Computed values

We ran r2SCAN meta-GGA on the PtSc3Si3 (101) surface (space group No. 62) (Pt termination above Si and Sc) and found that its tensile surface stress averaged over directions is 0.9 N/m. We ran HSE06 hybrid DFT on B2CaH10N2 (space group No. 5) and found that its computed layer band gap is 5.28 eV. We ran r2SCAN meta-GGA on the AlSi2Y2 (011) surface (space group No. 71) (a half-occupied layer of Al termination above YSi) and found that its tensile surface stress averaged over directions is 0.8 N/m. We ran r2SCAN meta-GGA on the FeN (111) surface (space group No. 216) (N termination above Fe, from the bulk band edges) and found that its ionization energy is 6.10 eV. When BCPr2 (space group No. 12) is calculated with r²SCAN+rVV10 (remark: 4f levels left out), the exfoliation energy is 78.2 meV/Å², the exfoliation energy is 261 meV/atom, the layer states at Fermi level is 0.57 per eV per atom, the layer work function is 3.19 eV and the layer net moment without 4f moments is 0.83 μB per formula unit. When the (110) surface of CuInSeS (space group I212121) (ending in S over CuIn, from the bulk band edges) is calculated with r2SCAN meta-GGA, the ionization energy is 5.08 eV. When the C3N6Y2 (10-11) surface (space group No. 167) (CN2 termination above N) is calculated with r2SCAN meta-GGA, the surface energy is 0.79 J/m2. We ran HSE06 hybrid DFT on a chlorine-on-oxygen substitution (ClO) in alpha-GaO4P (space group No. 152) (6c site (0.13, 0.73, 0.8)) and found that its transition level above valence band (+1/-1) is 4.94 eV and its transition level below conduction band (+1/-1) is 1.75 eV. We ran r²SCAN+rVV10 on a self-trapped hole in NaInSnS4 (space group I-4) and found that its trapping energy is 0.33 eV, its level above valence band is 1.01 eV, its distortion energy is 0.68 eV and its hopping barrier is 0.14 eV. We ran r²SCAN with HSE06 band edges on interstitial H in CoP2 (space group P21/c) (in the growth that favours it most) and found that its formation energy with Fermi level at valence band top (charge +1) is 1.08 eV and its formation energy with Fermi level at valence band top (charge 0) is 1.83 eV. We ran HSE06 hybrid DFT on the rhenium–oxygen complex (ReW–OS) in 2H-S2W (space group No. 194) (remark: the donor level of Re_W is probably too deep) and found that its binding energy (positive if they attract) (O_S(0) + Re_W(+1) → O_S–Re_W(+1)) is -0.25 eV and its binding energy (positive if they attract) (O_S(0) + Re_W(0) → O_S–Re_W(0)) is -0.16 eV. We ran r2SCAN meta-GGA on anticotunnite Li2O and found that its computed least direct gap is 6.58 eV. We ran r²SCAN with HSE06 band edges on an interstitial hydrogen atom (H_i) in BiO4P (space group No. 11) (growth conditions most conducive to defect formation) and found that its formation energy with Fermi level in mid gap is 0.84 eV. We ran HSE06 hybrid DFT on the ordered Hg0.125Cd0.875Te (110) surface (space group No. 216) (a half-occupied layer of Cd4Te4 termination above HgCd3Te4, from the bulk band edges) and found that its ionization energy is 5.84 eV. We ran r²SCAN with HSE06 band edges on Mg on Cu's site in Cu2HfTe3 (space group C2/m) (site 4i at 0.05 0 0.15, in the growth that favours it most) and found that its formation energy with Fermi level at valence band top (charge +1) is 0.83 eV and its formation energy with Fermi level at valence band top (charge 0) is 1.32 eV. We ran r²SCAN with HSE06 band edges on P on S's site in ternary skutterudite Ge3Ir2S3 (space group R-3) (site 18f at 0.05 0.6 0.1, in the growth that favours it most) and found that its formation energy with Fermi level at valence band top (charge 0) is 0.55 eV and its formation energy with Fermi level at valence band top (charge -1) is 0.56 eV. When S on P's site in BaAu2P4 (space group Fddd) (in the growth that favours it most) is calculated with r²SCAN with HSE06 band edges, the formation energy with Fermi level in mid gap is 1.92 eV. When the C2Si2U3 (101) surface (space group No. 139) (a half-occupied layer of U termination above U and C) is calculated with r2SCAN meta-GGA, the work function is 2.74 eV. When the BaC2O4 (100) surface (space group No. 2) (Ba termination above 2 O) is calculated with r2SCAN meta-GGA, the tensile surface stress averaged over directions is 0.3 N/m. When the (100) surface of TiTa3B4 (space group Pmm2) (ending in Ta2B2 over TiTaB2 and, on the other side, ending in TiTaB2 over Ta2B2) is calculated with r2SCAN meta-GGA, the mean surface energy is 3.51 J/m² and the mean tensile surface stress averaged over directions is 3.6 N/m. When Zn vacancy in wurtzite ZnO (space group P63mc) is calculated with HSE06 hybrid DFT, the transition level above valence band (+1/0) is 0.34 eV, the transition level below conduction band (+1/0) is 2.19 eV, the transition level above valence band (0/-1) is 0.74 eV, the transition level below conduction band (0/-1) is 1.79 eV, the transition level above valence band (-1/-2) is 1.09 eV and the transition level below conduction band (-1/-2) is 1.44 eV. When the CoPd5 (010) surface (space group No. 65) (2 Pd termination above CoPd) is calculated with r2SCAN meta-GGA, the outer atoms move out from slab middle (Pd) is -0.02 Å. We ran r2SCAN meta-GGA on the α-B2CuO6Sr2 (001) surface (a half-occupied layer of Cu termination above O) and found that its filled surface states above valence top is 0.22 eV, its empty surface states below conduction bottom is 0.94 eV and its tensile surface stress averaged over directions is 0.6 N/m. When the F6In2Si (013) surface (space group No. 69) (In termination above F, F and SiF2, from the bulk band edges) is calculated with HSE06 hybrid DFT, the electron affinity is 2.78 eV.